DFT results

α-cristobalite SiO₂(101) surface with 4.9 single silanol groups/nm², reaction O-AlMeCl* + N2H4 → O-AlCl(NHNH2)* + CH4 (co-reactant's ligand exchange; following O-H* + AlMe2Cl → O-AlMeCl* + CH4; the grafted Al is bonded to one O and one OH of the surface), simulation cell of area 1.63 nm²
functional: transition-state theory on RPBE//r2SCAN+rVV10
remark: r2SCAN+rVV10 missed its lab check on barriers; a lower path may exist
log10 of the rate of crossing the barrier in s⁻¹ (from the gas at 1 Torr, per free site, 300 °C): -2.8
log10 of the rate of crossing the barrier in s⁻¹ (from the gas at 1 Torr, per free site, 400 °C): -2.2
log10 of the rate constant of crossing the barrier in s⁻¹ (from the adsorbed state, 100 °C): -4.4
log10 of the rate constant of crossing the barrier in s⁻¹ (from the adsorbed state, 200 °C): -1.0
log10 of the rate constant of crossing the barrier in s⁻¹ (from the adsorbed state, 300 °C): 1.2
log10 of the rate constant of crossing the barrier in s⁻¹ (from the adsorbed state, 400 °C): 2.7

[Sr(NO₃)(OH)(H₂O)₆] species in an aqueous medium, tricapped trigonal prismatic, singlet, ligand bound by 2 O; ligand, in any protonation state: nitrate
functional: B3LYP-D4/C-PCM with 12 explicit outer waters
mean bond length from Sr to the ligand's O: 2.697 Å
mean bond length from Sr to water: 2.640 Å
mean bond length from Sr to hydroxide: 3.164 Å
number of hydrogen bonds donated to the outer waters: 8
number of hydrogen bonds accepted from the outer waters: 6

La₂Si₂O₇ in non-crystalline form, reaction La-O + NH3 → La-NH2 + H-O of one molecule with one La-O bond, for cleavage of one typical La–O bond of length 2.64 Å, La center bound to 8 O, departing O bound to 1 Si and 3 La, angles at O of 94°, 98° and 113° to the bond
functional: rev-vdW-DF2 on r2SCAN+rVV10 geometries
remark: the same calculation in r2SCAN+rVV10 missed its lab check on reaction energies; a learned potential made the glass; other bonds change too; the search is unsure in glasses with a metal; the attacked bond doesn't fully break
reaction energy (from the free gas and the empty glass, negative if favourable): 1.19 eV

amorphous Al₂O₃ surface with OH at an areal density of 7.2 nm⁻², C atom (bonded to H, O and 2 C; one of 4 alike) of intact adsorbed Ti(OiPr)4, surface coverage 0.45 nm⁻²
functional: r2SCAN on r2SCAN+rVV10 geometries
remark: one small patch, and a learned potential made the glass; the surface is metastable, as it has a lower form; a bond of the surface opens
Bader charge of C (ground state): 0.52 e
Bader charge of C (with the core hole, counting its charge): -0.55 e
adsorbate's gain of Bader electrons with the core hole (which overstates the charge transfer): 0.10
range of the initial-state C 1s shifts over the like atoms (highest less lowest): 0.61 eV

clean GaN(101̄0), one impact of a neutral 15 eV Ar atom, 0° (normal) incidence, 1.79 Å from N at the surface top and 1.80 Å from Ga 0.3 Å below the top, 0 K, depth below the topmost host atom, negative for positions above it
functional: r2SCAN molecular dynamics
remark: one trajectory, not a mean
depth of the projectile (at 1.3 fs): -3.19 Å
depth of the projectile (at 8.9 fs): -2.54 Å
depth of the projectile (at 16.5 fs): -1.89 Å
depth of the projectile (at 24.2 fs): -1.26 Å
depth of the projectile (at 34.2 fs): -0.59 Å
depth of the projectile (at 38.1 fs): -0.41 Å

NiSi₂ (space group Fm3̄m), Al_Si center
functional: r²SCAN
Bader charge of Al: 2.20 e
magnetic moment of Al: 0 μB
relaxation volume: 0.2 Å³
shortest Al-Ni distance: 2.39 Å
shortest Al-Si distance: 2.68 Å

aqueous cleavage of the Si-O bond of Si(OCH3)2(CH2OC(O)(CH2CH2CH3))-OCH3 by acid hydrolysis with H3O⁺, with 3 extra explicit water molecules and 1 M etchant, via an associative route
functional: LC-ωPBE-D3(BJ)/SMD//B3LYP-D4
remark: this method missed its lab check; probably too high, as the hydronium must stay beside the bond
Gibbs energy of the product complex relative to the separated reactants (25 °C): 22.8 kJ/mol

HfO₂/Si(001), Hf atom (bonded to 5 O at 1.96 to 2.17 Å and 1 Si at 3.08 Å; 1.9 Å from the defect's centre; 2.1 Å into the amorphous HfO2 from the interface) at an O vacancy (charge 0; 1.0 Å into the amorphous HfO2 from the interface) in a stack
functional: PBEsol ΔSCF on HSE06 geometries
remark: atoms' shifts narrowly missed their lab check; one small model of the interface; a final state kept from drawing electrons into an empty level; the frozen core made Hf's shifts 21% too large in test molecules
core-level Hf 4f binding-energy shift (relative to the same atom without the defect): 0.11 eV
initial-state part of the Hf 4f shift (relative to the same atom without the defect): 0.36 eV
final-state (screening) part of the Hf 4f shift (relative to the same atom without the defect): -0.25 eV

one lead atom adsorbed on the bare (001) face of β-phase Mo₂N
functional: rev-vdW-DF2
remark: the same calculation in r2SCAN+rVV10 missed its lab check on barriers
hopping diffusion barrier in the easiest direction: 0.806 eV

CuCl2(001), reaction Cu* + Cl* + CF3COOH(g) → Cu(CF3COO)* + HCl(g) at a top Cu atom (originally bonded to 4 Cl), 1.67 nm² cell
functional: r2SCAN+rVV10
remark: not checked against measurements; a lower magnetic state may exist
reaction energy of the ligand's uptake: 0.60 eV

CH4 adsorbed on Ge(100)-(2×1), with one SH and one H on each dimer, and every SH on the same side of the row, coverage 0.78 per nm², intact
functional: r2SCAN+rVV10
remark: not checked against measurements
adsorption energy (negative if bound): -0.14 eV

m-HfO₂, (In_Hf + S_O) complex, charge +3, on the O site with 4 Hf at 2.14 to 2.25 Å, atom: In with 6 O at 2.04 to 2.46 Å and 1 S at 2.59 Å, part of the defect
functional: PBEsol ΔSCF on r2SCAN geometries
remark: such values missed their lab check, which had only other elements
core-level In 3d binding-energy shift (relative to In on Hf's site at charge -1): 0.87 eV

solution-phase reaction [TeO(C₂O₄)(OH)₃]⁻ + C₂H₂O₄ ⇌ [TeO(C₂HO₄)₂(OH)₃]⁻ in water, ligand, in any protonation state: oxalate
functional: ωB97M-V/C-PCM//B3LYP-D4 with no outer waters
remark: not checked against measurements, and ωB97M-V/SMD's mean absolute error on binding constants is 9.3 log units
log10 of the equilibrium constant at 25 °C: -8.2

GaP (space group F4̄3m), interstitial Li atom at the P-type core of a perfect 60-degree dislocation, Burgers vector 1/2⟨110⟩, line along ⟨110⟩, glide plane (111), core structure: glide set, with a 5/7 ring and a single period, one defect per 15.4 Å of line
functional: HSE06 on r2SCAN geometries
remark: the same calculation in r2SCAN missed its lab check in Si; includes the potential of a charged line, which depends on the cell
binding energy to the dislocation (positive if they attract, charge +1): 0.79 eV

polar Pca2₁ phase of ZrO₂ with 6.25 cat.% Nd and compensating vacancies on 1.56% of O sites, ε = 0% (biaxial), (001) film, Zr₃₀Nd₂O₆₃ SQS supercell, uniform P reversal, spacer and polar layers trading places
functional: LDA
remark: the same calculation in r2SCAN+rVV10 missed its lab check; real films switch at far lower fields
intrinsic coercive field from the path's steepest slope (forward): 7.5 MV/cm
intrinsic coercive field from the path's steepest slope (backward): 3.3 MV/cm

wurtzite-phase Al₀.₆₇Sc₀.₃₃N(0001) layer between two platinum (111) contacts held at the same potential, 8 cation planes, ordered alloy with zigzag chains of the minority cation, fcc Pt strained to the film, abrupt single-domain model, first metal plane of the top electrode replaced by Ti, polarization pointing toward the top interface
functional: r2SCAN+rVV10
remark: not checked against measurements; an electrode reconstructed
out-of-plane electric field in the film (negative if it opposes the polarization): -5.0 MV/cm

amorphous In-Zn oxide (In:Zn = 1:3), Zn atom (bonded to 4 O; to 3 O without the defect; 2.40 Å from the defect) at interstitial H (charge -1; as a hydroxyl; nearest metals Zn at 2.3 Å, Zn at 2.4 Å, Zn at 2.4 Å, In at 2.7 Å and Zn at 2.8 Å)
functional: HSE06 on r2SCAN geometries
remark: such values missed their lab check; a learned potential made the glass; it may ionize in a larger cell; metals trap two of the electrons, and in HSE06 such forms are almost never as stable as charge +1; includes a lasting rearrangement of the glass
quadrupole coupling C_Q of ⁶⁷Zn: 30.1 MHz

ZrHfO₄ (space group Pc), Sc_Hf center, polar orthorhombic phase, Hf and Zr in alternate (001) planes, charge 0, spin 1/2, about C1 symmetry, nucleus: Zr with 7 O at 2.02 to 2.27 Å, 2.27 Å from the atom with the most spin
functional: PBEsol on HSE06 geometries
remark: a lower, rearranged state exists; the isotropic part is numerically unsure by about 3 MHz; the isotropic part lacks core polarization
isotropic ⁹¹Zr hyperfine coupling a: 5.85 MHz

amorphous InGaO_x (In/Ga = 1/1), 18 non-hydroxyl O atoms (those within 4 Å of the defect) at an O vacancy holding two H (charge +2; as one H on metal and a hydroxyl; the missing O was bonded to 2 In and 1 Ga; nearest metals Ga at 1.8 Å, In at 2.3 Å, In at 2.9 Å, In at 3.7 Å and Ga at 3.7 Å)
functional: r²SCAN
remark: not checked against measurements; a learned potential made the glass; without the cell's charged background, about 0.2 eV higher per unit of positive charge
mean initial-state O 1s binding-energy shift (relative to the same atoms without the defect): 0.16 eV

amorphous GaZnO_x (Ga/Zn = 2/1), O atom (bonded to 3 Ga and 1 Zn at 1.90 to 2.05 Å), sample 4, generated by quenching, no defect introduced
functional: HSE06 on r2SCAN geometries
remark: such values missed their lab check; a learned potential made the glass
quadrupole coupling C_Q of ¹⁷O: 2.06 MHz

pristine Ta-terminated θ-TaN (0001) surface, ordered monolayer of the thiol C6H6S (R-SH → RS* + ½ H2, R = phenyl)
functional: rev-vdW-DF2
remark: not checked against measurements; the uncoated surface has a lower, rebuilt form; a small difference, which magnifies errors; at one density or more, a ring has leant over, and binds through its carbons
reaction energy per added molecule (on going from 3.36 to 3.84 per nm², negative if favourable): -2.6 eV
reaction energy per added molecule (on going from 3.84 to 4.48 per nm², negative if favourable): -0.8 eV

amorphous InGaO_x (In/Ga = 1/2), In atom (with a share of the trapped electrons; neighbours O at 2.06, 2.13, 2.15 and 2.45 Å; nearest metal Ga at 2.82 Å; 1.82 Å from the defect) at an O vacancy (charge 0; the missing O was bonded to 2 In and 2 Ga; nearest metals Ga at 1.5 Å, In at 1.8 Å, In at 2.2 Å, Ga at 2.5 Å and Ga at 3.7 Å)
functional: r²SCAN
remark: such values missed their lab check, which had only other elements; a learned potential made the glass
quadrupole coupling C_Q of ¹¹⁵In: 358 MHz
field-gradient asymmetry η: 0.61

amorphous Al2O3 on amorphous InGaZnO4, O atom (bonded to 2 Zn at 1.97 to 2.05 Å and 2 In at 2.15 to 2.30 Å; 2.7 Å from the defect's centre; 6.9 Å into the amorphous InGaZnO4 from the interface) at an O vacancy with added F (charge +1; 6.0 Å into the amorphous InGaZnO4 from the interface) in a stack
functional: PBEsol ΔSCF on HSE06 geometries
remark: atoms' shifts narrowly missed their lab check; one small model of the interface; includes a wider rearrangement of the stack
core-level O 1s binding-energy shift (relative to the same atom without the defect): 0.42 eV
initial-state part of the O 1s shift (relative to the same atom without the defect): 0.42 eV
final-state (screening) part of the O 1s shift (relative to the same atom without the defect): 0.00 eV

interstitial-type Zn defect near the boundary of non-crystalline HfO₂ on non-crystalline InGaZn₄O₇, 5.9 Å into the amorphous HfO2 from interface 1, bonded to 5 O at charge +2, Fermi level at the VBM of amorphous InGaZn4O7, against hcp Zn
functional: HSE
remark: one site in one model; includes a wider rearrangement of the stack; not converged with the cell's size; a hybrid's energy for a metal is a doubtful reference; not checked against measurements
formation energy (charge +2): -4.96 eV